1. antipolar orthorhombic (Pbca) ZrO2 with Sc on 6.25% of the cation sites, compensating vacancies on 1.56% of the O sites and uncompensated vacancies on 3.12% of the O sites, stress-free, one quasi-random Zr30Sc2O61 cell: r²SCAN+rVV10 effective CN of Sc 5.9, average bond length l_av of Sc 2.130 Å, effective CN of Zr 6.5, average bond length l_av of Zr 2.143 Å, effective CN of O 3.4, average bond length l_av of O 2.142 Å